Relaxed structures from a DFT study of adsorbed atomic Cl on the (110) surface of W (Im-3m); unreconstructed, with the step along [1-11], on the vicinal (5 4 -1) surface with terraces 11.6 Å wide, one Cl per 8.2 Å of step

They can include metastable forms, forms that only their symmetry keeps from distorting, and reference structures, such as a clean host or a free molecule. Many lattices were held, and may come from another functional.

A slab (1 Cl and 69 W atoms), relaxed in PBEsol with the first 33 atoms held:
70
Lattice="8.2008 0 0 0 11.8105 0 0 0 24.7" pbc="T T F"
W 0.911 7.592 5.492
W 3.645 7.592 5.492
W 6.378 7.592 5.492
W 1.822 10.123 5.979
W 4.556 10.123 5.979
W 7.29 10.123 5.979
W 0 0.844 6.466
W 2.734 0.844 6.466
W 5.467 0.844 6.466
W 0.911 3.374 6.954
W 3.645 3.374 6.954
W 6.378 3.374 6.954
W 1.822 5.905 7.441
W 4.556 5.905 7.441
W 7.29 5.905 7.441
W 0 8.436 7.928
W 2.734 8.436 7.928
W 5.467 8.436 7.928
W 0.911 10.967 8.415
W 3.645 10.967 8.415
W 6.378 10.967 8.415
W 1.822 1.687 8.902
W 4.556 1.687 8.902
W 7.29 1.687 8.902
W 0 4.218 9.389
W 2.734 4.218 9.389
W 5.467 4.218 9.389
W 0.911 6.749 9.876
W 3.645 6.749 9.876
W 6.378 6.749 9.876
W 1.822 9.28 10.363
W 4.556 9.28 10.363
W 7.29 9.28 10.363
W 0.001 0.001 10.838
W 5.47 0.003 10.839
W 2.733 11.809 10.84
W 0.899 2.541 11.317
W 3.635 2.54 11.315
W 6.368 2.54 11.315
W 1.787 5.079 11.847
W 4.52 5.085 11.846
W 7.26 5.085 11.845
W 2.696 7.596 12.331
W 5.438 7.603 12.329
W 8.167 7.602 12.342
W 0.895 10.117 12.801
W 3.634 10.12 12.784
W 6.358 10.127 12.782
W 1.823 0.837 13.261
W 4.554 0.838 13.267
W 7.292 0.834 13.268
W 5.448 3.362 13.747
W 2.713 3.371 13.755
W 8.18 3.374 13.759
W 0.88 5.903 14.328
W 3.622 5.917 14.299
W 6.327 5.903 14.304
W 4.569 8.442 14.671
W 7.267 8.431 14.715
W 1.882 8.504 14.696
W 5.45 10.972 15.148
W 8.184 10.998 15.148
W 2.712 10.986 15.157
W 0.948 1.649 15.617
W 3.674 1.661 15.615
W 6.406 1.657 15.613
W 1.871 4.077 16.048
W 4.594 4.114 16.026
W 7.319 4.084 16.039
Cl 0.576 7.459 16.471

A slab (1 Cl and 69 W atoms), relaxed in PBEsol with the first 33 atoms held:
70
Lattice="8.2008 0 0 0 11.8105 0 0 0 24.7" pbc="T T F"
W 0.911 7.592 5.492
W 3.645 7.592 5.492
W 6.378 7.592 5.492
W 1.822 10.123 5.979
W 4.556 10.123 5.979
W 7.29 10.123 5.979
W 0 0.844 6.466
W 2.734 0.844 6.466
W 5.467 0.844 6.466
W 0.911 3.374 6.954
W 3.645 3.374 6.954
W 6.378 3.374 6.954
W 1.822 5.905 7.441
W 4.556 5.905 7.441
W 7.29 5.905 7.441
W 0 8.436 7.928
W 2.734 8.436 7.928
W 5.467 8.436 7.928
W 0.911 10.967 8.415
W 3.645 10.967 8.415
W 6.378 10.967 8.415
W 1.822 1.687 8.902
W 4.556 1.687 8.902
W 7.29 1.687 8.902
W 0 4.218 9.389
W 2.734 4.218 9.389
W 5.467 4.218 9.389
W 0.911 6.749 9.876
W 3.645 6.749 9.876
W 6.378 6.749 9.876
W 1.822 9.28 10.363
W 4.556 9.28 10.363
W 7.29 9.28 10.363
W 0.002 0.001 10.846
W 2.734 -0.001 10.842
W 5.467 0 10.845
W 0.904 2.539 11.322
W 3.638 2.539 11.321
W 6.372 2.539 11.319
W 1.79 5.081 11.845
W 4.524 5.084 11.843
W 7.257 5.085 11.843
W 2.698 7.6 12.329
W 5.431 7.6 12.329
W 8.163 7.6 12.322
W 0.902 10.124 12.794
W 3.638 10.121 12.799
W 6.371 10.12 12.796
W 1.834 0.838 13.287
W 4.572 0.835 13.261
W 7.3 0.844 13.276
W 2.724 3.368 13.759
W 5.456 3.372 13.755
W 8.199 3.376 13.767
W 3.608 5.93 14.305
W 6.349 5.928 14.308
W 0.892 5.952 14.307
W 4.566 8.449 14.675
W 7.295 8.45 14.67
W 1.825 8.457 14.674
W 2.724 10.972 15.146
W 5.456 10.996 15.151
W 8.198 10.985 15.165
W 6.408 1.683 15.625
W 0.896 1.628 15.664
W 3.702 1.665 15.654
W 1.882 4.14 16.021
W 7.349 4.149 16.033
W 4.666 4.167 16.025
Cl 2.215 2.159 17.693

A slab (1 Cl and 69 W atoms), relaxed in PBEsol with the first 33 atoms held:
70
Lattice="8.2008 0 0 0 11.8105 0 0 0 24.7" pbc="T T F"
W 0.911 7.592 5.492
W 3.645 7.592 5.492
W 6.378 7.592 5.492
W 1.822 10.123 5.979
W 4.556 10.123 5.979
W 7.29 10.123 5.979
W 0 0.844 6.466
W 2.734 0.844 6.466
W 5.467 0.844 6.466
W 0.911 3.374 6.954
W 3.645 3.374 6.954
W 6.378 3.374 6.954
W 1.822 5.905 7.441
W 4.556 5.905 7.441
W 7.29 5.905 7.441
W 0 8.436 7.928
W 2.734 8.436 7.928
W 5.467 8.436 7.928
W 0.911 10.967 8.415
W 3.645 10.967 8.415
W 6.378 10.967 8.415
W 1.822 1.687 8.902
W 4.556 1.687 8.902
W 7.29 1.687 8.902
W 0 4.218 9.389
W 2.734 4.218 9.389
W 5.467 4.218 9.389
W 0.911 6.749 9.876
W 3.645 6.749 9.876
W 6.378 6.749 9.876
W 1.822 9.28 10.363
W 4.556 9.28 10.363
W 7.29 9.28 10.363
W 2.735 -0.001 10.843
W 5.468 0 10.846
W 0.001 11.807 10.844
W 0.9 2.537 11.322
W 3.635 2.537 11.316
W 6.369 2.535 11.317
W 1.788 5.08 11.845
W 4.525 5.083 11.843
W 7.259 5.081 11.847
W 2.696 7.596 12.326
W 5.433 7.599 12.324
W 8.163 7.594 12.329
W 0.901 10.118 12.796
W 3.636 10.12 12.799
W 6.369 10.118 12.798
W 1.822 0.825 13.272
W 4.557 0.835 13.272
W 7.295 0.836 13.278
W 2.725 3.365 13.75
W 5.46 3.38 13.748
W 8.194 3.367 13.766
W 0.889 5.911 14.314
W 3.616 5.929 14.304
W 6.348 5.93 14.312
W 1.827 8.444 14.67
W 4.562 8.448 14.676
W 7.29 8.446 14.675
W 2.713 10.984 15.162
W 5.447 10.966 15.165
W 8.181 10.981 15.169
W 6.378 1.637 15.607
W 3.668 1.663 15.601
W 0.921 1.642 15.658
W 4.617 4.127 16.024
W 7.299 4.101 16.043
W 1.965 4.172 16.042
Cl 0.614 3.194 17.853

A slab (1 Cl and 69 W atoms), relaxed in PBEsol with the first 33 atoms held:
70
Lattice="8.2008 0 0 0 11.8105 0 0 0 24.7" pbc="T T F"
W 0.911 7.592 5.492
W 3.645 7.592 5.492
W 6.378 7.592 5.492
W 1.822 10.123 5.979
W 4.556 10.123 5.979
W 7.29 10.123 5.979
W 0 0.844 6.466
W 2.734 0.844 6.466
W 5.467 0.844 6.466
W 0.911 3.374 6.954
W 3.645 3.374 6.954
W 6.378 3.374 6.954
W 1.822 5.905 7.441
W 4.556 5.905 7.441
W 7.29 5.905 7.441
W 0 8.436 7.928
W 2.734 8.436 7.928
W 5.467 8.436 7.928
W 0.911 10.967 8.415
W 3.645 10.967 8.415
W 6.378 10.967 8.415
W 1.822 1.687 8.902
W 4.556 1.687 8.902
W 7.29 1.687 8.902
W 0 4.218 9.389
W 2.734 4.218 9.389
W 5.467 4.218 9.389
W 0.911 6.749 9.876
W 3.645 6.749 9.876
W 6.378 6.749 9.876
W 1.822 9.28 10.363
W 4.556 9.28 10.363
W 7.29 9.28 10.363
W 0.003 -0.001 10.847
W 2.733 -0.001 10.846
W 5.468 -0.001 10.842
W 0.901 2.538 11.319
W 3.634 2.537 11.316
W 6.37 2.54 11.316
W 1.788 5.083 11.841
W 4.524 5.085 11.841
W 7.257 5.084 11.839
W 2.701 7.599 12.33
W 5.434 7.6 12.325
W 8.166 7.6 12.315
W 0.91 10.126 12.806
W 3.646 10.125 12.795
W 6.381 10.129 12.797
W 1.818 0.833 13.285
W 4.551 0.829 13.27
W 7.281 0.837 13.272
W 2.722 3.378 13.746
W 5.452 3.375 13.75
W 8.186 3.373 13.76
W 0.888 5.925 14.296
W 3.626 5.925 14.306
W 6.357 5.919 14.302
W 1.833 8.43 14.645
W 7.308 8.447 14.656
W 4.571 8.454 14.665
W 8.165 10.938 15.224
W 2.745 10.996 15.225
W 5.458 10.984 15.159
W 0.95 1.701 15.609
W 3.665 1.667 15.609
W 6.401 1.66 15.608
W 1.88 4.138 16.027
W 4.612 4.13 16.027
W 7.335 4.129 16.031
Cl 1.342 10.59 17.232

A slab (1 Cl and 69 W atoms), relaxed in PBEsol with the first 33 atoms held:
70
Lattice="8.2008 0 0 0 11.8105 0 0 0 24.7" pbc="T T F"
W 0.911 7.592 5.492
W 3.645 7.592 5.492
W 6.378 7.592 5.492
W 1.822 10.123 5.979
W 4.556 10.123 5.979
W 7.29 10.123 5.979
W 0 0.844 6.466
W 2.734 0.844 6.466
W 5.467 0.844 6.466
W 0.911 3.374 6.954
W 3.645 3.374 6.954
W 6.378 3.374 6.954
W 1.822 5.905 7.441
W 4.556 5.905 7.441
W 7.29 5.905 7.441
W 0 8.436 7.928
W 2.734 8.436 7.928
W 5.467 8.436 7.928
W 0.911 10.967 8.415
W 3.645 10.967 8.415
W 6.378 10.967 8.415
W 1.822 1.687 8.902
W 4.556 1.687 8.902
W 7.29 1.687 8.902
W 0 4.218 9.389
W 2.734 4.218 9.389
W 5.467 4.218 9.389
W 0.911 6.749 9.876
W 3.645 6.749 9.876
W 6.378 6.749 9.876
W 1.822 9.28 10.363
W 4.556 9.28 10.363
W 7.29 9.28 10.363
W 0 0.003 10.845
W 2.734 0.001 10.844
W 5.467 0.001 10.843
W 0.9 2.541 11.322
W 3.628 2.541 11.318
W 6.362 2.543 11.324
W 1.79 5.083 11.848
W 4.526 5.085 11.844
W 7.262 5.088 11.841
W 2.698 7.598 12.326
W 5.435 7.6 12.325
W 8.168 7.601 12.327
W 0.906 10.124 12.798
W 3.638 10.123 12.796
W 6.372 10.126 12.801
W 1.822 0.843 13.276
W 4.558 0.841 13.274
W 7.295 0.834 13.275
W 5.476 3.37 13.728
W 2.732 3.381 13.774
W 8.192 3.38 13.756
W 0.896 5.914 14.321
W 3.637 5.913 14.294
W 6.35 5.911 14.308
W 1.834 8.45 14.67
W 4.569 8.447 14.665
W 7.303 8.448 14.671
W 2.72 10.978 15.158
W 5.459 10.985 15.164
W 8.193 10.977 15.168
W 0.942 1.673 15.619
W 3.674 1.673 15.597
W 6.39 1.682 15.606
W 7.309 4.128 16.033
W 1.822 4.138 16.085
W 4.622 4.16 16.108
Cl 3.216 4.721 18.002

A slab (1 Cl and 69 W atoms), relaxed in PBEsol with the first 33 atoms held:
70
Lattice="8.2008 0 0 0 11.8105 0 0 0 24.7" pbc="T T F"
W 0.911 7.592 5.492
W 3.645 7.592 5.492
W 6.378 7.592 5.492
W 1.822 10.123 5.979
W 4.556 10.123 5.979
W 7.29 10.123 5.979
W 0 0.844 6.466
W 2.734 0.844 6.466
W 5.467 0.844 6.466
W 0.911 3.374 6.954
W 3.645 3.374 6.954
W 6.378 3.374 6.954
W 1.822 5.905 7.441
W 4.556 5.905 7.441
W 7.29 5.905 7.441
W 0 8.436 7.928
W 2.734 8.436 7.928
W 5.467 8.436 7.928
W 0.911 10.967 8.415
W 3.645 10.967 8.415
W 6.378 10.967 8.415
W 1.822 1.687 8.902
W 4.556 1.687 8.902
W 7.29 1.687 8.902
W 0 4.218 9.389
W 2.734 4.218 9.389
W 5.467 4.218 9.389
W 0.911 6.749 9.876
W 3.645 6.749 9.876
W 6.378 6.749 9.876
W 1.822 9.28 10.363
W 4.556 9.28 10.363
W 7.29 9.28 10.363
W 2.73 11.806 10.848
W 5.462 11.806 10.842
W 8.199 11.807 10.846
W 0.898 2.537 11.314
W 3.631 2.534 11.317
W 6.367 2.537 11.314
W 1.784 5.079 11.839
W 4.519 5.078 11.843
W 7.253 5.081 11.84
W 2.696 7.586 12.314
W 5.428 7.598 12.326
W 8.166 7.598 12.325
W 0.899 10.119 12.808
W 3.622 10.113 12.807
W 6.369 10.126 12.798
W 1.811 0.831 13.287
W 4.545 0.832 13.27
W 7.273 0.844 13.263
W 2.713 3.372 13.752
W 5.443 3.373 13.754
W 8.18 3.369 13.755
W 0.876 5.931 14.299
W 3.61 5.925 14.299
W 6.349 5.912 14.301
W 1.802 8.42 14.701
W 4.555 8.446 14.669
W 7.247 8.423 14.658
W 2.767 11.007 15.203
W 5.451 10.967 15.16
W 8.16 10.969 15.207
W 6.4 1.644 15.609
W 0.941 1.682 15.614
W 3.659 1.659 15.621
W 1.873 4.131 16.027
W 4.606 4.126 16.026
W 7.336 4.117 16.027
Cl 1.449 9.743 16.861
